Crystal, Symmetry, Case, Theory, Remark, Result
RuMo3Si8, Cmmm, +2% uniaxial strain along [010], DFT (r2SCAN), -, density of states within about 0.4 eV of the Fermi level 0.324 states/eV per atom
MgBi2O5, Cmcm, at 3 GPa, rSCAN, -, density of states within about 0.4 eV of the Fermi level 0.277 states/eV per atom
Ru2CoNi2Si10, R3m, -, SCAN, -, density of states within about 0.4 eV of the Fermi level 0.318 states/eV per atom
Sr2Hg2CTe, P-6, -, DFT-PBEsol, -, density of states within about 0.4 eV of the Fermi level 0.292 states/eV per atom
NbWTi2O8, Pm, +3.6% biaxial strain parallel to (100), DFT-PBEsol, -, "density of states within about 0.4 eV of the Fermi level 0.510 states/eV per atom; energy relative to the unstrained cell 23.59 meV/atom; mean in-plane stress, positive in tension 9.704 GPa"
NbTi3O8, P2/m, +3% shear strain between [010] and [001], GFN1-xTB (tight binding), "doubtful: the cells may differ in a second way, such as a distortion that only some of them made, so their differences needn't come from the stated change", density of states within about 0.4 eV of the Fermi level 0.328 states/eV per atom; energy relative to the unstrained cell -0.326 meV/atom; shear stress 1.916 GPa
WRu3O8, P2/m, -, WC, "doubtful: the average over energy may be far from the value at the Fermi level itself, and can even change the other way", density of states within about 0.4 eV of the Fermi level 0.632 states/eV per atom
HfNbCN, R3m, -, RPBE, -, density of states within about 0.4 eV of the Fermi level 0.328 states/eV per atom
TaNbC2, P3m1, -, DFT-PBE, -, density of states within about 0.4 eV of the Fermi level 0.336 states/eV per atom
TaNbCo4, P-3m1, -, DFT-PBE, -, density of states within about 0.4 eV of the Fermi level 1.472 states/eV per atom; spin polarisation near the Fermi level -9.06 %; largest spin moment on one atom 0.805 μB
Th2Sb2SeS, P21/m, at 3 GPa, DFT (r2SCAN), -, density of states within about 0.4 eV of the Fermi level 0.505 states/eV per atom
Hf3TiNb2N6, P-3m1, +1.5% biaxial strain in the (0001) plane, DFT (r2SCAN), -, "density of states within about 0.4 eV of the Fermi level 0.355 states/eV per atom; energy relative to the unstrained cell 7.316 meV/atom; mean in-plane stress, positive in tension 7.184 GPa"
SnSi11, C222, on the lattice of GeSi11, DFT-PBEsol, -, density of states within about 0.4 eV of the Fermi level 0.355 states/eV per atom
Ta7NbC8, C2/m, "(001) biaxial strain, ε∥ = +2%, ε⊥ = 0", r²SCAN+D3(BJ), -, density of states within about 0.4 eV of the Fermi level 0.324 states/eV per atom
As2AlB3N6, P3m1, at 1 GPa, r²SCAN+D4, -, density of states within about 0.4 eV of the Fermi level 0.174 states/eV per atom
TiTaNbCo9, P4mm, +1.6% biaxial strain in the (100) plane, DFT-PBE, -, "density of states within about 0.4 eV of the Fermi level 1.229 states/eV per atom; energy relative to the unstrained cell 6.299 meV/atom; mean in-plane stress, positive in tension 5.340 GPa"
HfTi7N8, P2/m, -, DFT-PBE, -, density of states within about 0.4 eV of the Fermi level 0.401 states/eV per atom
Ti2IrNiSi2, Pmn21, +1.5% biaxial strain parallel to (100), DFT-PBEsol, -, "density of states within about 0.4 eV of the Fermi level 0.651 states/eV per atom; energy relative to the unstrained cell 5.387 meV/atom; mean in-plane stress, positive in tension 4.268 GPa"
Nb2TiWO8, Cm, at 3 GPa, DFT (r2SCAN), "doubtful: the cells may differ in a second way, such as a distortion that only some of them made, so their differences needn't come from the stated change", density of states within about 0.4 eV of the Fermi level 0.302 states/eV per atom
AgZr2, Fmmm, -, DFT-PBE, -, density of states within about 0.4 eV of the Fermi level 0.714 states/eV per atom
NbWMo2S8, Pmm2, +2.4% uniaxial strain along [100], DFT (LDA), -, density of states within about 0.4 eV of the Fermi level 0.299 states/eV per atom
InNbTe4, Imma, same cell size and shape as BiNbTe4, DFT (r2SCAN), -, density of states within about 0.4 eV of the Fermi level 0.498 states/eV per atom
PbSi7C4, P3m1, -, GFN1-xTB (tight binding), -, density of states within about 0.4 eV of the Fermi level 0.193 states/eV per atom
NbHf3O8, C222, "uniaxially strained by +2.4% along [100], zero transverse strain", DFT-PBEsol, -, "density of states within about 0.4 eV of the Fermi level 0.333 states/eV per atom; energy relative to the unstrained cell 6.175 meV/atom; uniaxial stress, positive in tension 6.422 GPa"